| Compound | Symmetry | Case | Theory | Electron effective mass [electron masses] |
|---|---|---|---|---|
| trigonal ordered CuAl₀.₅Ga₀.₅O₂ | P-3m1, #164 | m/n superlattice, m = 1, n = 1 | r2SCAN meta-GGA | 0.56 |
| monoclinic Sr₂CdI₆ (strontium cadmium iodide) | C2/m, #12 | - | vdW-DF3-opt1 | 0.36 |